First-principles data

compound  symmetry  theory  Hill shear modulus [GPa]  VRH-averaged elastic modulus E [GPa]  C11 [GPa]  C12 [GPa]  C13 [GPa]  C33 [GPa]
CaAl2SnO6  R3  SevenNet-0 (machine-learned potential)  76.29  196.1  301.2  134.4  75.06  226.5